First-principles data

Crystal	Space group	Case	Theory	Remark	Result
Si6C	R3m	germanium-for-carbon substitution (GeC) (site 1 of 2), 1 of 8 replaced	r²SCAN	-	substitution energy -1.9 eV
Hf3B2Bi	P63/mmc	neutral bismuth vacancy (VBi), 36-atom cell, μi = μi(pure element)	r2SCAN+SOC	doubtful: it includes the strain energy of another functional's geometry	formation energy E_f 1.8 eV
(010)-oriented PbHfSr2O6 surface	P21/c	thickness t = 5.9 Å	GGA-PBEsol	-	electron affinity 3.4 eV
Ni4Ru8VTi3	I4/mmm	-	r²SCAN	-	average DOS within approximately ±0.4 eV of the Fermi level 0.880 states/eV per atom; formation energy referenced to the P4/mmm phases of VRu2Ni and TiRu2Ni -2.083 meV/atom
SnPb4SSe4	C2/m	-	HSE	-	a-axis lattice constant 14.31 Å; b lattice parameter 4.312 Å; unit cell dimension c 10.57 Å; ρ 7.580 g/cc; mean NN distance 3.011 Å; ∠(a, c) of the conventional cell 119.5 deg
Mn6CN2	P-31m	phosphorus-for-nitrogen substitution (PN), 1 of 6 replaced	MACE-MPA-0 (machine-learned potential)	-	substitution energy 1.1 eV
ScAcO3	Imma	-	HSE	-	computed widest band gap in the vicinity of the Fermi level 5.719 eV; computed energy of the lowest unoccupied state relative to the highest occupied state 5.719 eV
(10-10)-oriented ZnRh2Y3Mg3 surface	P-62m	thickness t = 19.2 Å	r2SCAN+D3(BJ)	-	specific surface energy 1.5 J m⁻²
Bi5AuCa8	I-4	neutral bismuth vacancy (VBi) (site 1 of 2), 28-atom supercell	r²SCAN	doubtful	net μ_spin per cell 1 Bohr magnetons
NbIr	P4/mmm	Li substituting for Ir, 1 in 16	rMS-RPBEl	-	average DOS within approximately ±0.4 eV of the Fermi level 0.754 states/eV per atom
Ga4Se3S	Pmn21	neutral Se-on-S antisite, 32-atom cell, from the pure elements	r2SCAN+D3(BJ)	-	formation energy E_f 0.3 eV
PdCoPt6Fe8	P-1	-	GGA-PBEsol	-	computed VBM–CBM gap 0.0 eV